| Compound | Symmetry | Case | Functional | Remark | Result |
|---|---|---|---|---|---|
| amorphous In-Ga mixed oxide with a molar In-to-Ga ratio of 1:5 | - | In atom (bonded to 5 O; 3.29 Å from the defect) at interstitial H (charge -1; as H on metal; nearest metals Ga at 1.7 Å, Ga at 1.8 Å, Ga at 2.7 Å, Ga at 3.2 Å and Ga at 3.2 Å) | LAK on r2SCAN geometries | such values missed their lab check, which had only other elements; a learned potential made the glass; usually not the lowest form at this charge | quadrupole coupling C_Q of ¹¹⁵In -171 MHz |
| β-Si3N4 (0001) with surface densities of 6.0 nm⁻² for NH2 and 6.0 nm⁻² for NH | - | N atom (in C8H24N4Ta; bonded to 2 C and Ta; accepting an H bond from N; one of 4 alike) of the adsorbed product of the step N-H* + Ta(NMe2)5 → N-Ta(NMe2)4* + HNMe2, coverage 0.67 × 10¹⁴ cm⁻² | HSE06 ΔSCF on r2SCAN+rVV10 geometries | not checked against measurements; the product may have lower forms | core-level N 1s binding-energy shift (relative to N bonded to 2 C and Ta in gaseous Ta(NMe2)5, a mean over 5 such atoms) -1.26 eV |
| the reaction Cu(dmap)2* → Cu(CH3N(CH3)CH2C(CH3)O)(dmap)* + H* on Al-terminated θ-CuAl2(001) precovered with 2.7 C2H5 per nm² | - | 1.83 nm² cell, dmap: 1-dimethylamino-2-propoxide | RPBE//rev-vdW-DF2 | the clean surface was searched harder than the layer; further bonds break past the saddle | energy of the transition state less that on the clean surface, both relative to the gas 1.16 eV |
| adsorbate-free Rh(111) | - | band of the Al-C stretch of CH3 bonded to Al (mixed with the rock of CH3 bonded to Al; one mode per cell) at the reacting site after the step AlMe3 → AlMe2* + Me*, supercell cross-section 1.0 nm² | DFT (PBEsol) | not checked against measurements; the product may have lower forms | infrared intensity (per cell, field normal to the surface) 27 km/mol |
| CoAl | Pm-3m | in biaxial tension in (111), equal strains in the plane, free along its normal | RPBE | - | mean in-plane true stress (at 0.8% biaxial strain) 3.06 GPa; mean in-plane true stress (at 2% biaxial strain) 7.24 GPa; mean in-plane true stress (at 4% biaxial strain) 13.3 GPa; mean in-plane true stress (at 6% biaxial strain) 18.2 GPa; mean in-plane true stress (at 8% biaxial strain) 22.1 GPa; mean in-plane true stress (at 10% biaxial strain) 25.1 GPa |
| gallium antimonide (GaSb) | - | Be_{Ga}, charge -1, atom: Sb with 1 Be at 2.48 Å and 3 Ga at 2.65 Å, 2.5 Å from the defect | PBEsol ΔSCF on r2SCAN geometries | such values missed their lab check, which had only other elements; one k-point can split like atoms by about 0.3 eV | core-level Sb 3d binding-energy shift (relative to the perfect crystal) -0.33 eV |
| near-interface C_O plus H in an a-HfO2/a-InGaZnO4 stack | - | 3.1 Å from interface 1 on the amorphous InGaZnO4 side | hybrid DFT (HSE06) | one site in one model; includes a wider rearrangement of the stack; its depth differs with its charge; not checked against measurements | binding energy (positive if bound) relative to a free H atom (charge +2 before and after) 1.12 eV; binding energy (positive if bound) relative to a free H atom (charge +1 before and after) 3.84 eV; binding energy (positive if bound) relative to a free H atom (charge 0 before and after) 2.75 eV |
| reaction Ru(Me-amd)2(CO)2* → Ru(CH3NC(CH3)NCH2)(Me-amd)(CO)2* + H* on Al-terminated RuAl(100) precovered with 4.3 C2H5 per nm² | - | 1.61 nm² cell, Me-amd: N,N'-dimethylacetamidinate | harmonic transition-state theory on r2SCAN+rVV10//rev-vdW-DF2 | the same calculation in rev-vdW-DF2 missed its lab check on clean surfaces' barriers; may be too fast, as any rise to the separated fragments isn't counted | log10 of the forward rate constant in s⁻¹ (200 °C) -4.5; log10 of the forward rate constant in s⁻¹ (300 °C) -2.1; log10 of the forward rate constant in s⁻¹ (400 °C) -0.4; log10 of the reaction probability per collision from the gas (300 °C, if the layer doesn't block it) -12.8 |
| bare monoclinic-phase HfO2 (-111) substrate | - | C atom (bonded to 3 H and N; one of 2 alike) of intact adsorbed HNMe2, coverage 0.76 × 10¹⁴ cm⁻² | HSE06 ΔSCF on r2SCAN+rVV10 geometries | its lab check passed, but had no case like this | core-level C 1s binding energy (from the vacuum level of the adsorbate-free surface, calibrated to one measured line) 291.36 eV |
| Al on Si's site with added H near the interface of nitrided SiO2 on 4H-SiC(11-20) | - | 4H-SiC side, 2.1 Å from interface no. 1 | DFT (r2SCAN) | one site in one model; its depth differs with its charge; not checked against measurements | binding energy (positive if bound) relative to a free H atom (charge 0 before and after) 4.05 eV; binding energy (positive if bound) relative to a free H atom (Fermi level at the VBM of 4H-SiC) 4.05 eV; binding energy (positive if bound) relative to a free H atom (Fermi level at mid-gap of 4H-SiC) 2.83 eV; binding energy (positive if bound) relative to a free H atom (Fermi level at the CBM of 4H-SiC) 1.53 eV |
| alpha-alumina | R-3c, No. 167 | Ta_{i}, total magnetic moment 0 μB for q = +3 and 1 μB for q = +2, metastable configuration at q = +2 | HISS | one charge is never the lowest (negative U); it has rearranged away from the named sites; such values missed their lab check | vertical emission energy if radiative (electron capture at charge +3) 2.23 eV; vertical photoionization energy (electron release from charge +2) 4.59 eV; vertical emission energy if radiative (hole capture at charge +2) 4.85 eV; vertical photoionization energy (hole release from charge +3) 7.22 eV |
| adsorbate-free Ti(0001) | - | surface Ti atom (bonded to 2 H and 9 Ti, and to C of the adsorbate; level with the adsorbate-free surface's top heavy atom) beside reacted SiMe2(NMe2)2 (split into C4H10NSi (on Ti), 2 × H (on Ti) and C2H6N (on Ti)), coverage 0.84 × 10¹⁴ cm⁻² | r2SCAN on r2SCAN+rVV10 geometries | other products may be lower | Bader charge of Ti (ground state) 0.61 e; Bader charge of Ti (with the core hole, counting its charge) -0.19 e |